Simulation summary

Crystal; Symmetry; System; Functional; Remark; Result
GaN; -; indium-vacancy pair (In_{Ga}–V_{N}), net charge +3 e; DFT-r2SCAN; such values missed their lab check, which had only other elements; "initial-state Ga 2p binding-energy shift from the perfect crystal (mean over 2 atoms 2.9 Å from the defect's centre) 2.08 eV; initial-state Ga 2p binding-energy shift from the perfect crystal (one atom 3.0 Å from the defect's centre) 1.98 eV; initial-state Ga 2p binding-energy shift from the perfect crystal (mean over 2 atoms 3.8 Å from the defect's centre) 0.92 eV; initial-state Ga 2p binding-energy shift from the perfect crystal (mean over 2 atoms 4.0 Å from the defect's centre) 0.95 eV"
beta-Ga2O3; C2/m; Hg on Ga's site, charge -1, on the Ga site with 6 O at 1.94 to 2.07 Å; DFT-r2SCAN; such values missed their lab check, which had only other elements; "initial-state Ga 2p binding-energy shift from the perfect crystal (mean over 2 atoms 3.1 Å from the defect's centre) -0.50 eV; initial-state Ga 2p binding-energy shift from the perfect crystal (mean over 2 atoms 3.2 Å from the defect's centre) -0.30 eV; initial-state Ga 2p binding-energy shift from the perfect crystal (mean over 2 atoms 3.3 Å from the defect's centre, the lower in value of 2 sorts there) -0.45 eV; initial-state Ga 2p binding-energy shift from the perfect crystal (one atom 3.3 Å from the defect's centre, the higher in value of 2 sorts there) -0.33 eV; initial-state Ga 2p binding-energy shift from the perfect crystal (one atom 3.4 Å from the defect's centre) -0.44 eV"